GGA-PBEsol predicts that BaSr2Ti3O9 in P3m1 (remark: doubtful: it includes the strain energy of another functional's geometry) has a mixing energy relative to BaTiO3 and SrTiO3 in the R3m structure of 4.416 meV per atom. rigid-ion Morse (force field) gives BaSrTi2O6 (BST 50/50) in R3m (remark: doubtful: the cell and its end members may not have kept one structure) a mixing energy relative to BaTiO3 and SrTiO3 in the R3m structure of 5.881 meV per atom.